Computed values

According to GGA-PBEsol, rhombohedral C2N5Ti6V (space group R3m) (+0.5% equibiaxial strain in (0001)) has an a of 2.997 angstrom, a lattice parameter c of 50.80 angstrom, a calculated density of 5.447 g/cm^3, an average nearest-neighbor distance ⟨dNN⟩ of 2.098 angstrom, a shortest V nearest-neighbour distance of 2.056 angstrom and a maximum distance from V to its first-shell neighbors of 2.097 angstrom.